Computed values

[LAK on r²SCAN geometries] amorphous phase of In-Ga-Zn-O with 3:1:2 cation stoichiometry, O atom (bonded to 4 In at 2.10 to 2.24 Å), pristine structure from quench run 4 (remark: such values missed their lab check; a learned potential made the glass; the sign means little, as η is near 1): quadrupole coupling C_Q of ¹⁷O = 1.49 MHz